Calculated properties

Formula; Symmetry; Case; Functional; Remark; Lowest ω_opt(Γ) (< 0 if imaginary) [cm-1]
RuTi₅; Cmmm, orthorhombic; uniaxial strain ε = +2% along [100]; CHGNet 0.3.0 (machine-learned potential); doubtful: it relaxed to a cell whose proportions differ from the given one's by over 8%; -62.50